DFT results

monoclinic Co₃FeV₂ [C2] | PBEsol | Fe-site bond length averaged over the 12 nearest neighbours 2.496 Å